[MACE-MPA-0 (machine-learned potential)] Ag2SnSe2Te [Cmc21]: Voigt–Reuss–Hill shear modulus = 9.72 GPa, E_Hill = 26.80 GPa, Hill-averaged Poisson ratio = 0.379, longitudinal sound speed in the polycrystalline material = 2.979 km/s, polycrystalline transverse sound velocity = 1.315 km/s, θD^el = 141.4 K
[PET-OMat-S (machine-learned potential)] Ru3MnNb2 [P4/mmm, no. 123] (remark: not the ground state): bulk elastic modulus = 204 GPa
[MACE-MPA-0 (machine-learned potential)] Cu4Ir3Ta3 [P3m1, no. 156]: atomic volume = 14.7 Å3/atom
[HSE06] Al2SiO5 [Pnnm], at 8 GPa: reflectivity at 589 nm = 5.096 %, real refractive index (589 nm) = 1.583, imaginary refractive index (589 nm) = 0.000, real refractive index (193 nm) = 1.691, imaginary refractive index (193 nm) = 0.000; vs measured: Al2SiO5 (andalusite, Pnnm) at ambient pressure: refractive index = 1.639 (at 589 nm, mean over directions)
[PET-OMat-S (machine-learned potential)] AlCu2Ta [P4/mmm, no. 123] (remark: without LO-TO splitting): highest optical phonon frequency at Γ = 280 1/cm
[PBEsol] Al3LaMg4 [P4/mmm, no. 123]: wavenumber of the lowest-lying optical phonon at the Brillouin zone centre (negative if imaginary) = 86.19 1/cm
[HSEsol] ZnPb3S4 [Pmm2, no. 25]: calculated band gap = 0.98 eV
[r2SCAN] GdNbO4 [C2/c], +2% uniaxial strain along [010], other dimensions held: mh* (harmonic average over directions) = 1.657 mₑ, largest local spin magnetic moment μ_spin = 6.936 μ_B, strain energy Es = 3.278 meV atom⁻¹, uniaxial stress σ (positive in tension) = 4.032 GPa
[PBEsol] KBe2F5 [C2], +1% uniaxial strain along [001]: atomic volume = 13.5 Å3/atom
[r2SCAN] In3BN2P2 [P3m1, no. 156]: length of lattice vector a = 3.591 Å, c = 12.22 Å, crystal density = 5.415 g cm⁻³, average nearest-neighbor distance ⟨dNN⟩ = 2.047 Å, minimum distance from In to its nearest neighbors = 2.130 Å, maximum first-shell bond length around indium = 2.204 Å
[PBEsol] ordered In0.625Ga0.375As0.625Sb0.375 [R3m, no. 160], -1.2% biaxial strain in the (0001) plane: strain energy Es = 2.855 meV atom⁻¹, average in-plane stress (σxx + σyy)/2 (tensile > 0) = -1.300 GPa
[PBEsol+DMFT] RhIr3La2Ge4 [P-4m2, no. 115], at 10 GPa: largest long-lived d-shell local moment in the paramagnetic state = 0.033 μ_B, largest instantaneous d-shell magnetic moment = 1.182 μ_B, quasiparticle mass enhancement = 1.009
[PBEsol] Al5Ni3IrRu [P-1, no. 2], P-1 order with 67% unlike pairs: DOS near EF (about ±0.4 eV) = 0.550 states/eV per atom, Voigt–Reuss–Hill shear modulus = 73.22 GPa, E_Hill = 191.5 GPa, highest Γ-point phonon frequency of the simulation cell = 408.5 1/cm, configurational energy (Cm ordering taken as zero) = 1.181 meV atom⁻¹, Hill-averaged Poisson ratio = 0.308
[PBEsol] ordered HfRhGa0.5Al0.5 [P-6m2, no. 187], on the lattice of Ti2Rh2GaAl: DOS near EF (about ±0.2 eV) = 0.466 states/eV per atom
[rev-vdW-DF2] Nb3TeI7 [P3m1, no. 156], -1.6% uniaxial strain along [11-20]: electron effective mass m* = 0.76 mₑ
[MACE-MPA-0 (machine-learned potential)] NiAgBa2Sb2 [P-6m2, no. 187]: elastic constant C44 = 24.83 GPa, Hill-averaged Poisson ratio = 0.273, longitudinal sound speed in the polycrystalline material = 3.477 km/s, polycrystalline transverse sound velocity = 1.942 km/s, θD^el = 207.1 K
[PBEsol] CdZnTe2 [R3m], -3% biaxial strain in the (0001) plane, other dimensions held: wavenumber of the lowest-lying optical phonon at the Brillouin zone centre (negative if imaginary) = 28.34 1/cm
[SevenNet-l3i5 (machine-learned potential)] AlCu2 [I4/mmm, no. 139], on the lattice of Ni2Al: bulk elastic modulus = 166 GPa
[HSE06] TaHf [Pm-3m, no. 221] (remark: without LO-TO splitting): highest optical phonon frequency at Γ = 133 1/cm
[r2SCAN] AgCuSb2Se4 [Pmn21, no. 31]: atomic volume = 25.6 Å3/atom
[B3PW91] BiSb3P4Te4 [P1, no. 1]: calculated band gap = 0.97 eV
[GFN1-xTB (tight binding)] MnNb8 [I4/mmm, no. 139]: elastic constant C44 = 51.92 GPa, Hill-averaged Poisson ratio = 0.323, longitudinal sound speed in the polycrystalline material = 4.263 km/s, polycrystalline transverse sound velocity = 2.180 km/s, θD^el = 277.0 K
[mBJ] CaSbAsO6 [P-31m]: electron effective mass m* = 0.75 mₑ
[rVV10] C4H10Se [P1]: atomic volume = 9.3 Å3/atom
[r2SCAN] LiScO2 [P63/mmc, no. 194]: mh* (harmonic average over directions) = 1.171 mₑ
[AM05] Ni3CoZr2Ge3 [Amm2, no. 38]: DOS near EF (about ±0.2 eV) = 0.688 states/eV per atom
[r2SCAN] PdCsO6I [P312, no. 149] (remark: doubtful): mh* (harmonic average over directions) = 3.952 mₑ
[r2SCAN] Ag3Cu2Mn3 [Immm, no. 71], on the lattice of Mn3Cu2Zn3: DOS near EF (about ±0.2 eV) = 0.445 states/eV per atom, electron spin polarization in an energy window around EF = -43.69 %, largest local spin magnetic moment μ_spin = 3.980 μ_B
[PBEsol] GaHg2LiSe4 [I-4, no. 82]: wavenumber of the lowest-lying optical phonon at the Brillouin zone centre (negative if imaginary) = 28.51 1/cm
[PBEsol] zinc-blende GaSb [F-43m]: Voigt–Reuss–Hill shear modulus = 30.85 GPa, E_Hill = 77.23 GPa, relative energy vs. the wurtzite polymorph = -11.54 meV atom⁻¹, Hill-averaged Poisson ratio = 0.252, calculated Vickers hardness (empirical relation) = 4.658 GPa, longitudinal sound speed in the polycrystalline material = 4.086 km/s; vs measured: shear modulus = 34 GPa (polycrystal, 298 K), Young's modulus = 76 GPa (cubic, 298 K), Poisson's ratio = 0.3 (sphalerite), microindentation hardness = 469 kgf/mm² (zinc blende, 20 g load, PMT-3 microhardness tester), longitudinal speed of sound = 4.3 km/s
[LAK] Ge6SSe2Te3 [C2/m, no. 12] (remark: doubtful: this method may have relaxed the cell to another structure than the given one): atomic volume = 28.4 Å3/atom
[LAK] tin(II) oxide (SnO) [Pca21, no. 29], -1.5% uniaxial strain along [100]: electron effective mass m* = 0.46 mₑ